According to binary-encounter-Bethe (BEB) theory on G0W0 levels//ωB97X-D3(BJ), gaseous CrO2(NH2)2 (name: diamidodioxochromium) (remark: not checked against measurements; a structure keeps a stray imaginary mode) has a total electron ionization cross section at 70 eV of 12.0 Å², a total electron ionization cross section at 100 eV of 12.2 Å², a total electron ionization cross section at 200 eV of 10.4 Å², a total electron ionization cross section at 500 eV of 6.48 Å² and a total electron ionization cross section at 1000 eV of 4.03 Å².
At the binary-encounter-Bethe (BEB) theory on G0W0 levels//ωB97X-D3(BJ) level, gaseous Ir(SiH3)(CO)3 (name: tricarbonyl(silyl)iridium) (remark: not checked against measurements) shows a total electron ionization cross section at 70 eV of 20.0 Å², a total electron ionization cross section at 100 eV of 19.6 Å², a total electron ionization cross section at 200 eV of 16.0 Å², a total electron ionization cross section at 500 eV of 9.58 Å² and a total electron ionization cross section at 1000 eV of 5.87 Å².
At the binary-encounter-Bethe (BEB) theory on G0W0 levels//ωB97X-D3(BJ) level, gaseous InCl2(NEt2) (name: dichloro(diethylamido)indium) (remark: not checked against measurements) shows a total electron ionization cross section at 70 eV of 24.8 Å², a total electron ionization cross section at 100 eV of 24.1 Å², a total electron ionization cross section at 200 eV of 19.2 Å², a total electron ionization cross section at 500 eV of 11.3 Å² and a total electron ionization cross section at 1000 eV of 6.90 Å².